Computed values

r²SCAN+rVV10 gives NaTlReCl6 (P-31c) an electron mass (in the ab plane) of 7.5 m_e and an electron mass (along c) of 6.9 m_e. r²SCAN+rVV10 predicts that BaMnSe₄Sn (Fdd2) has an electron mass (along b) of 1.6 m_e, an electron mass (along c) of 2.3 m_e and an electron mass (along a) of 2.3 m_e. r²SCAN+U+rVV10 gives KNaMn2Cl6 (C2/c) an electron mass (at 5° from the normal to the ab plane) of 0.59 m_e, an electron mass (along b) of 0.64 m_e and an electron mass (at 5° from a) of 0.67 m_e. r2SCAN meta-GGA predicts that K₂N₄O₁₂Pd (P2₁/c) has an electron mass (normal to the bc plane) of 23 m_e and an electron mass (along c) of 37 m_e. r²SCAN+rVV10 gives BiRbTe₂ (R3̄m) an electron mass (in the ab plane) of 0.13 m_e and an electron mass (along c) of 1.4 m_e. r2SCAN meta-GGA predicts that As₂Ba₂CuO₈ (C2/m) has an electron mass (along b) of 4.5 m_e and an electron mass (at 2° from a) of 18 m_e. r2SCAN meta-GGA gives AlCaO₅Ta (P2₁/c) an electron mass (at 12° from [101]) of 0.53 m_e, an electron mass (at 3° from [10−1]) of 2.4 m_e and an electron mass (along b) of 3.6 m_e. r2SCAN meta-GGA gives O₈Sn₃Ti (Immm) an electron mass (along a) of 0.81 m_e, an electron mass (along b) of 2.0 m_e and an electron mass (along c) of 2.3 m_e. r2SCAN meta-GGA gives Mg3UN4 (I4/mmm) an electron mass (along c) of 40 m_e. r²SCAN+rVV10 gives C₁₀H₈N₄O₂ (P1̄) an electron mass (at 20° from the normal to the ac plane) of 5.4 m_e, an electron mass (at 13° from a) of 7.3 m_e and an electron mass (at 16° from the normal to the ab plane) of 40 m_e. r²SCAN+rVV10 gives Ba2TeBr2 (P-3m1) an electron mass (in the ab plane) of 0.59 m_e and an electron mass (along c) of 0.55 m_e. r²SCAN+rVV10 predicts that C₆H₂₆N₄O₁₀S₂ (P1̄) has an electron mass (at 14° from the normal to the ac plane) of 1.1 m_e, an electron mass (at 14° from [101]) of 1.6 m_e and an electron mass (at 11° from [10−1]) of 1.6 m_e.